Within G0W0@ωB97X-D3(BJ)//ωB97X-D3(BJ), gaseous Fe(CO)2(NO)2 (name: dicarbonyldinitrosyliron) (remark: not checked against measurements; spin-contaminated) is found to have an ionization energy of occupied level 25, counted from the highest, degenerate levels grouped of 35.7 eV and an ionization energy of occupied level 26, counted from the highest, degenerate levels grouped of 36.3 eV.
Within G0W0@ωB97X-D3(BJ)//ωB97X-D3(BJ), gaseous NiCl2(SMe2) (name: dichloro(dimethyl sulfide)nickel) (remark: not checked against measurements) is found to have an ionization energy of occupied level 25, counted from the highest, degenerate levels grouped of 15.9 eV, an ionization energy of occupied level 26, counted from the highest, degenerate levels grouped of 15.9 eV, an ionization energy of occupied level 27, counted from the highest, degenerate levels grouped of 16.4 eV, an ionization energy of occupied level 28, counted from the highest, degenerate levels grouped of 16.6 eV, an ionization energy of occupied level 29, counted from the highest, degenerate levels grouped of 21.0 eV and an ionization energy of occupied level 30, counted from the highest, degenerate levels grouped of 23.8 eV.
Within G0W0@ωB97X-D3(BJ)//ωB97X-D3(BJ), gaseous GeCl3(OCH2CF3) (name: trichloro(2,2,2-trifluoroethoxy)germane) (remark: not checked against measurements) is found to have an ionization energy of occupied level 25, counted from the highest, degenerate levels grouped of 32.4 eV, an ionization energy of occupied level 26, counted from the highest, degenerate levels grouped of 38.6 eV and an ionization energy of occupied level 27, counted from the highest, degenerate levels grouped of 41.2 eV.
gaseous Cu(acac)(py) (name: (acetylacetonato)(pyridine)copper) was studied in G0W0@ωB97X-D3(BJ)//ωB97X-D3(BJ) (remark: not checked against measurements), where its ionization energy of occupied level 25, counted from the highest, degenerate levels grouped equals 18.5 eV, its ionization energy of occupied level 26, counted from the highest, degenerate levels grouped equals 21.2 eV, its ionization energy of occupied level 27, counted from the highest, degenerate levels grouped equals 21.8 eV, its ionization energy of occupied level 28, counted from the highest, degenerate levels grouped equals 23.2 eV, its ionization energy of occupied level 29, counted from the highest, degenerate levels grouped equals 23.8 eV and its ionization energy of occupied level 30, counted from the highest, degenerate levels grouped equals 24.8 eV.
gaseous Ru(Me-amd)2(CO)2 (name: dicarbonylbis(N,N'-dimethylacetamidinato)ruthenium) was studied in G0W0@ωB97X-D3(BJ)//ωB97X-D3(BJ) (remark: not checked against measurements), where its ionization energy of occupied level 25, counted from the highest, degenerate levels grouped equals 26.2 eV, its ionization energy of occupied level 26, counted from the highest, degenerate levels grouped equals 28.8 eV and its ionization energy of occupied level 27, counted from the highest, degenerate levels grouped equals 33.8 eV.
Within G0W0@ωB97X-D3(BJ)//ωB97X-D3(BJ), gaseous W(NtBu)2(NMe2)2 (name: bis(tert-butylimido)bis(dimethylamido)tungsten (BTBMW)) (remark: not checked against measurements) is found to have an ionization energy of occupied level 25, counted from the highest, degenerate levels grouped of 27.0 eV.